Computed values

## C4H6ClLiO6 [P-1], holes
HSE06 + SOC results
remark: The holes are so heavy that they may hop rather than move in bands, which the calculation assumes
Seebeck coefficient α for a doping density of 1e+18/cm³ at 600 K: 847 uV/K
Seebeck coefficient α for a doping density of 1e+19/cm³ at 600 K: 649 uV/K
Seebeck coefficient α for a doping density of 1e+20/cm³ at 600 K: 450 uV/K
Seebeck coefficient α for a doping density of 1e+21/cm³ at 600 K: 250 uV/K

## hexagonal BaBr2 [P-62m]
r2SCAN+rVV10 results
wavenumber shift per unit pressure of the highest-lying mode: 6.6 cm-1/GPa
Grüneisen parameter γ_i of the highest-wavenumber mode: 1.50
lowest mode gamma of vibrations at 50 cm-1 or higher: 0.9
K_0: 33 GPa
lab value: BaBr2 (Pnma): bulk modulus 38.6 GPa

## tetragonal Mo5Si3
r2SCAN meta-GGA results
resistivity temperature coefficient α at room temperature: 0.38 % per K
77 K resistivity: 5.3 micro-ohm cm
ρ_wire (8 nm, 300 K, best of three axes): 62 micro-ohm cm
current-weighted electron mean free path at room temperature: 4.0 nm
Drude scattering time τ at room temperature: 9.4 fs
κ_e (Wiedemann–Franz, 300 K): 17 W/mK

## Nb3Te [Pm-3n]
PBEsol + SOC results
dimensionless electron–phonon coupling (EPC) strength λ: 0.58
partial λ of the lowest three phonon branches relative to λ_tot: 14 %
superconducting T_c: 2.9 K
superconducting Tc from anisotropic theory: 3.0 K
superconducting transition temperature from the McMillan formula: 3.1 K
T_c^AD: 3.2 K
lab value: superconducting temperature 2.5 K (A15)

## AgCrTeO6 [#9]
r2SCAN meta-GGA results
shortest Cr–O bond length: 1.81 Å
shortest Te–O bond length: 1.92 Å
shortest Ag–O bond length: 2.19 Å

## LaGaOS2 [#29], for T = 600 K
r2SCAN meta-GGA results
frequency at 50% cumulative lattice thermal conductivity for 100 nm grains: 61 cm^-1
frequency at 90% cumulative lattice thermal conductivity for 100 nm grains: 287 cm^-1

## Pr2ZrS5 [#62], for T = 600 K
r2SCAN meta-GGA results
frequency at 50% cumulative lattice thermal conductivity for 100 nm grains: 54 cm^-1
frequency at 90% cumulative lattice thermal conductivity for 100 nm grains: 144 cm^-1

## Ca2B2O5 [#14], for T = 300 K
r2SCAN meta-GGA results
median free path ℓ of the phonons that carry heat: 19 nm
median speed of heat-carrying phonons: 3.2 km/s
median τ_ph (heat carriers): 6.0 ps